Simulation summary

At the r2SCAN+rVV10 level, the reaction HfCl* + F* + HCl(g) → HfCl2* + HF(g) at a top Hf atom (originally bonded to 6 F) on amorphous HfOF2 (1.39 nm² cell) (remark: not checked against measurements; one site of one small amorphous model) shows an energy of reaction for ligand uptake of 0.12 eV.

At the DD-r2SCAN level, a substitutional bismuth impurity at the indium site (BiIn) in bixbyite indium oxide (Ia3̄) (In site, CN = 6 (O), d_avg = 2.19 Å, M = 0 μB (q = +2), 1 μB (q = +1), metastable at q = +2) (remark: the host also self-traps holes; such values missed their lab check) shows a photon energy of vertical emission on hole capture at charge +1, if radiative of 1.11 eV.

According to DFT-PBEsol, Si at the coincidence interface of Ru(0001) with Ti-terminated TiN(111) (one solute atom per 1.01 nm², matched at 16:13 surface cells, rotated by 13.9°, TiN strained by 0.3% and 0.3%) (remark: the same calculation in r2SCAN missed its lab check; an idealized interface, with no sites tried inside the TiN; the conductor would break within itself first) has a solute-induced change in the work of separation per solute atom in the Rice-Wang model, solute on the Ru side after fracture (negative = embrittling) of -0.54 eV.

At the rev-vdW-DF2 level, Pt(MeCp)(CH3)2 adsorbed on Si-terminated PtSi(011) (axes b < a < c) (remark: this method missed its lab check) shows a formation energy referenced to solid Pt and gas-phase CH₄ and H₂ of 6.46 eV.

According to ωB97X-D3(BJ), the reactant complex of the gas-phase reaction MoO2Br2 + Si(OH)2(OSiH3)2 → MoO(OSi(OH)(OSiH3)2)(OH)Br2 (singlet; second reactant: a molecular model of a geminal silanol; surface modeled: silica) has a r_H–O (bond cleaved in the reaction) of 0.96 Å, a Mayer bond order (MBO) of the H–O bond cleaved during the reaction of 0.91, a distance between the Mo and O atoms that become bonded in the reaction of 3.99 Å, a bond order (Mayer) of the Mo–O bond formed on going from reactants to products of 0.00, a distance between the H and O atoms that become bonded in the reaction of 2.29 Å and a bond order (Mayer) of the H–O bond formed on going from reactants to products of 0.00.

At the DFT-HSE06 level, an antimony–carbon defect pair (Sb_Si–Cᵢ) in diamond cubic silicon (Fd3̄m) (charge 0, spin 1/2, about Cs symmetry, nucleus: Si with 1 C at 1.77 Å and 2 Si at 2.29 Å, with the most spin) (remark: the isotropic part lacks core polarization) shows a ²⁹Si HFC A_xx (principal value of smallest magnitude) of -82.4 MHz, a ²⁹Si principal hyperfine coupling constant (intermediate in magnitude) of -82.8 MHz and a ²⁹Si A-tensor eigenvalue of greatest magnitude of -208 MHz.

At the rev-vdW-DF2 level, stepped Ir(211) with one Ir atom at a depth of 2.2 Å replaced by Mn shows a signed vertical distance of Mn above the clean slab's top atoms of -2.25 Å, a deviation of the manganese atom from the regular lattice position of 0.02 Å, a Mn–Ir nearest-neighbour distance of 2.57 Å, a Bader charge on Mn of 0.82 e and a largest shift in a host atom's position of 0.07 Å.

According to r2SCAN+rVV10, La,Sc-codoped m-HfO₂ (P21/c), 3.12% La and 3.12% Sc per cation site, compensating V_O on 1.56% of O sites (no applied stress, one SQS realization with cell contents Hf₃₀LaScO₆₃) has a direction-averaged clamped-strain static permittivity of 17.7, a minimum principal static dielectric constant (clamped, constant strain) of 14.9, an intermediate principal static dielectric constant at constant strain of 18.6 and a largest principal static dielectric constant at fixed strain of 19.6.

According to DFT (LDA), polar orthorhombic (Pca2_1) HfO₂, Gd on 12.5% of cation sites, Si on 6.25% of cation sites, compensating O vacancies on 3.12% of O sites (no applied stress, one SQS realization with cell contents Hf₂₆Gd₄Si₂O₆₂) (remark: not checked against measurements; the polar phase is strongly distorted) has an average ion-clamped dielectric constant ε_∞ of 4.90.

According to r2SCAN+rVV10//rev-vdW-DF2, Cl overlayer of adatoms on Si-terminated TaSi₂(101̄2) (slab area 1.53 × 10⁻¹⁴ cm² per cell) (remark: not checked against measurements; the surface itself rearranges; may be far too high, as forms that rebuild the surface were set aside) has a mean energy of formation per adsorbate from Cl₂(g) at 10.5 per nm² of -1.98 eV.

At the transition-state theory on r2SCAN+rVV10 level, the reaction O-H* + Ru(EtCp)(dmpd) → O-Ru(EtCp)* + Hdmpd (Ru(EtCp)(dmpd) = (2,4-dimethylpentadienyl)(ethylcyclopentadienyl)ruthenium) at a full inhibitor layer of butylphosphonic acid (bound by BuPO3H2 + OH* → PC4H10O3* + H2O; 0.7 per nm²) on methylated a-SiO₂ representing SiOCH, with surface densities of 2.8 nm⁻² for Si-CH₃ and 1.4 nm⁻² for OH (10 Pa gas pressure, 1.45 nm² cell) (remark: not checked against measurements; from a constrained structure, not a true saddle; one patch of a glass that a learned potential made; the slab may have a lower form; the top may be a constrained point on the way into the layer; with estimated vibrations) shows a log10(net TOF / s⁻¹) at 150 °C, without competing reactions of -17.9, a log10(net TOF / s⁻¹) at 250 °C, without competing reactions of -14.7 and a log10(net TOF / s⁻¹) at 350 °C, without competing reactions of -12.5.

At the DFT-r2SCAN level, a free-standing 0.67 nm thick (110) film of tungsten (Im3̄m) (slab of 3 atomic layers, ordered H adlayer (7 atoms/nm²) on the top surface) (remark: this method missed its lab check on elements' work functions) shows an average work function of the top and bottom surfaces of 4.78 eV.

At the r2SCAN+rVV10 level, Mg/Ta co-substituted AlN in the layered hexagonal phase, kept flat, with cation-site fractions of 16.7% and 8.33%, respectively (-3% biaxial strain relative to the wurtzite phase's (0001) plane, one Al₃₆Mg₈Ta₄N₄₈ SQS cell) shows an effective coordination number of aluminum of 3.3, a mean bond length around Al of 1.774 Å, an effective coordination number of magnesium of 3.5, a mean bond length around Mg of 1.904 Å, an effective coordination number of tantalum of 3.7 and a mean bond length around Ta of 1.896 Å.

At the B2GP-PLYP-D3(BJ)//ωB97X-D3(BJ) level, gaseous AlHBr2 (name: dibromohydridoaluminium) (remark: not checked against measurements) shows an EA (adiabatic) of 1.07 eV and a vertical detachment energy of the anion of 2.16 eV.

According to DFT-HSE06, O on N's site in a stack of monoclinic HfO2(010) between TiN(001) electrodes with 3.7 more O per nm² (site in the electrode's interface layer (interface 1), CN(Ti) = 5, 9.4×10¹³ cm⁻²) (remark: one site in one model; only its sign was checked against measurements) has a ΔΦ_B,n (> 0 when the effective work function increases) of -0.01 eV.

At the ωB97X-D3(BJ) level, the gas-phase ligand exchange WO2Cl2 + BH3 → WH(O)2Cl + BH2Cl shows a bond length r(W–Cl) (reactant 1, reacting bond) of 2.25 Å, a W-Cl Mayer BO (reacting bond, reactant 1) of 1.09, a Hirshfeld stockholder charge of the first reactant's tungsten atom of 0.78 e, a length of the reacting B–H bond in the second reactant of 1.20 Å, a Mayer bond order of the reacting B-H bond in the second reactant of 0.98 and a Hirshfeld charge on B in the second reactant of 0.18 e.